Calculated properties

When monoclinic Mg₈Co₃Mn₃O₁₆ (C2/m) is calculated with r2SCAN+U, the net spin moment is 0.27 μB/atom.
We ran a hydrogen-like model (on r2SCAN's band mass) on a substitutional fluorine impurity at the oxygen site in monoclinic Cd₄Ta₂O₉ (P2₁/c) (remark: a hydrogen-like estimate) and found that its min(ET − EV, EC − ET) for the deepest defect level in HSE06 is 0.00 eV and its F donor level below the conduction band minimum (HSE06) is 0.00 eV.
When hydrogen in an interstitial position in cubic RuOsSi₂ (Fm3̄m) is calculated with r²SCAN, the single-atom hydrogen binding energy in the host is -1.98 eV, the effective volume of one added hydrogen atom is 4.1 Å^3 and the change in total magnetic moment of the cell on adding one H atom is 0.00 μ_B.
We ran HSE06 on CuHf3V8O24 (P-1) and found that its mass per unit volume is 4.77 g/cm³ and its decomposition energy (negative if stable) is 52 meV atom⁻¹.